Simulation summary

We ran r2SCAN+rVV10 on pseudomorphic Cu on Pt(111) (1 monolayer) (remark: the slab's magnetism may be an artefact) and found that its surface work function is 4.80 eV, its minimum first-layer–substrate Pt distance is 2.59 Å, its QTAIM (Bader) charge per atom of the first layer is 0.17 e, its surface-layer spin moment per atom, magnitude, from Hirshfeld analysis is 0.00 μB and its top-layer d-band center, εd − EF is -1.97 eV.
We ran HSE on Mg on C's site in C (Fd-3m) (charge -1, spin 1/2, about C3v symmetry, nucleus: C with 3 C at 1.48 to 1.49 Å and 1 Mg at 1.83 Å, 3.03 Å from the atom with the most spin, mean of 3 alike) and found that its smallest-magnitude principal value of the ¹³C hyperfine tensor is 1.32 MHz, its A(¹³C) principal value (second largest in magnitude) is 1.36 MHz, its principal ¹³C hyperfine coupling constant of largest magnitude is 18.0 MHz and its core spin-polarisation contribution to the ¹³C Fermi contact term is -5.94 MHz.
We ran transition-state theory on optB88-vdW//r2SCAN+rVV10 on tetrakis(dimethylamido)molybdenum adsorbed on a full inhibitor layer of aniline (bound by aniline + OH* → C6H6N* + H2O; 4.5 per nm²), less one molecule per cell, on amorphous Al2O3 with 7.2 OH/nm² (A = 1.11 nm², P = 10 Pa) (remark: not checked against measurements; one patch of a glass that a learned potential made; the slab has a lower form; with estimated vibrations) and found that its log10 θeq of the intact molecule at 250 °C, neglecting reactions is -6.6.
We ran LDA on charge-compensated La-doped tetragonal Hf0.5Zr0.5O2 (P42/nmc) with La on 6.25% of cation sites and vacancies on 1.56% of O sites (film constrained in plane to the (111) net of the polar phase, biaxially strained by 0%, own lowest-energy orientation, alloy modeled by one Hf15Zr15La2O63 SQS) (remark: not checked against measurements; the tetragonal cell is distorted, and is tetragonal only on average) and found that its ε∞ (mean) is 5.33.
We ran RPBE on interfacial B at coincident Rh(111)/TiN(001) (one impurity atom per 1.00 nm², near-coincidence match of 16:11 surface cells, in-plane rotation 4.3°, misfit accommodated by straining TiN 2.4% and -0.8%) (remark: the same calculation in r2SCAN missed its lab check; an idealized interface, with no sites tried inside the TiN) and found that its Rice-Wang change in cleavage work per impurity atom (negative when embrittling), impurity left on the Rh side of the cleaved interface is 0.75 eV.
We ran ωB97X-D3(BJ) on gaseous IrH2⁺ (triplet, cation of: iridium dihydride) and found that its iridium–hydrogen distance (centre to ligand) is 1.542 Å and its H-Ir-H bond angle is 66 degrees.
When the ligand substitution [Zr(OH)2(H2O)6]²⁺ + C3H4O4 ⇄ [Zr(C3H3O4)(OH)(H2O)5]²⁺ + 2 H2O in aqueous medium (ligand, in any protonation state: malonate) is calculated with r2SCAN-D4/SMD//B3LYP-D4 with no outer waters (remark: not checked against measurements, and ωB97M-V/SMD's mean absolute error on binding constants is 8.1 log units), the log10(Keq) at T = 25 °C is 4.2.
We ran harmonic transition-state theory on optB88-vdW//rev-vdW-DF2 on the reaction Mo(PhEt)2* → Mo(cyclo[C(CHCH3)CHCHCHCHCH])(PhEt)* + H* on Mo(110) precovered with 4.6 H per nm² (1.75 nm² cell, PhEt: ethylbenzene) (remark: the same calculation in rev-vdW-DF2 missed its lab check on clean surfaces' barriers; any barrier to entering the layer is left out; may be too fast, as any rise to the separated fragments isn't counted) and found that its log10(sr) at 300 °C, with sr the reactive sticking coefficient without blocking by the layer is 0.0.
We ran CCSD(T)//ωB97X-D3(BJ) on the gas-phase dissociation Te(OH)(OiPr) → Te(OiPr) + OH (remark: not checked against measurements) and found that its 0 K bond dissociation energy is 2.91 eV.
When a C interstitial in monoclinic HfO2 (P21/c, monoclinic) (overall spin moment 1 μB when the defect charge is -3, 0 μB when it is -4, metastable arrangement when it is -4) is calculated with DD-r2SCAN (remark: one charge is never the lowest (negative U); the same atoms are lower as another defect), the mass-weighted atomic displacement between the relaxed -3 and -4 charge states is 7.90 amu^½ Å and the largest shift in atomic position between the relaxed -3 and -4 charge states is 0.47 Å.
We ran detailed balance with unit sticking on optB88-vdW//rev-vdW-DF2 on CFCOH/Ru(0001) (remark: the same calculation in rev-vdW-DF2 missed its lab check on binding energies) and found that its log10(kd/s⁻¹) for desorption at 200 °C is -27.4, its log10(kd/s⁻¹) for desorption at 300 °C is -19.4 and its log10(kd/s⁻¹) for desorption at 400 °C is -13.9.
When the gas-phase release of a singly charged chlorine cation from SeCl(NCO)⁺ to form Se(NCO) is calculated with ωB97M-V//ωB97X-D3(BJ) (remark: not checked against measurements), the D(0 K) is 6.47 eV.
When the gas-phase reaction HfI4 + SiH(OSiH3)3 → Hf(Si(OSiH3)3)I3 + HI (second reactant: a molecular model of a hydride; surface modeled: silica) is calculated with PW6B95-D3(BJ)//ωB97X-D3(BJ) (remark: not checked against measurements; the saddle lies below the separated products; another of the model's groups binds in the highest saddle, which may lie too low), the enthalpic barrier at 298 K from infinitely separated reactants along the singlet reaction path is 161.2 kJ/mol.
When the aqueous cleavage of the Sn-O bond of Sn(CH3)(OH)2-OSn(OH)2CH3 (a cluster model of a tin-oxo resist) by H2SO4 (3 further explicit waters, etchant at 1 mol/L, its parts already together, a path on which the metal first binds the new group) is calculated with ωB97M-V/C-PCM//B3LYP-D4 (remark: this method missed its lab check; includes the metal's uptake of water; the metal may hold too few waters; forms with a further bridge, which can be much lower, were left out), the Gibbs energy change ΔG for forming the prereaction complex from the separated reactants at 25 °C is -55.0 kJ/mol, the Gibbs free energy change at 25 °C from the separated reactants to transition state 1 (Sn-O bond-forming step) is -52.0 kJ/mol, the intermediate free energy referenced to the free reactants (bond not yet broken, entering group other than water bonded to the metal, 25 °C) is -102.0 kJ/mol, the G(TS2) − G(separated reactants) for the Sn–O bond-breaking step at 25 °C is -67.9 kJ/mol and the G(product complex) − G(separated reactants) at 25 °C is -64.4 kJ/mol.
When the H⁻ + ZrF3⁺ ion-pair channel of gas-phase ZrHF3 under electron impact is calculated with B2GP-PLYP-D3(BJ)//ωB97X-D3(BJ) (remark: not checked against measurements), the 0 K thermochemical limit for the reaction is 10.49 eV.
When monoclinic Nb2Se (C2/m, monoclinic) (crystal structure from r²SCAN, cell edges b, c, a in order of increasing length) is calculated with GGA-PBEsol, the ρ0λ from the directionally averaged conductivity in the constant-mean-free-path approximation is 25.5 ×10⁻¹⁶ Ω m².